First-principles data

compound; case; theory; remark; result
a single Sb adatom on Au(100); -; RPBE; not checked against measurements; ΔE_ads from the free atom (negative = exothermic) -3.066 eV
the reaction RhCl3* → RhCl2* + Cl* on Al/Rh-terminated RhAl(110) precovered with 5.9 Cl per nm²; 1.01 nm² cell; rev-vdW-DF2; "this method missed its lab check on clean surfaces' barriers; the saddle has no imaginary mode on a rigid slab; any barrier to entering the layer is left out"; ETS relative to the gas-phase reactant -3.14 eV